Calculated properties

Calculations on [CoCl<sub>2</sub>(H<sub>2</sub>O)<sub>4</sub>] in aqueous solution (six-coordinate octahedral, total spin 3/2) with B3LYP-D4/C-PCM with no outer waters yield a minimum cobalt-to-chlorine bond distance of 2.391 Å, a maximum Co–Cl bond length of 2.437 Å, a shortest Co–O<sub>w</sub> bond distance of 2.158 Å and a longest Co–O(H2O) bond of 2.173 Å.